When SnMoS2Se2 (P-6m2) is calculated with GGA-PBE, the theoretical band gap is 0.00 eV.
We ran GGA-PBEsol on an atomically thin sheet of W3S5Se and found that its theoretical band gap is 1.90 eV.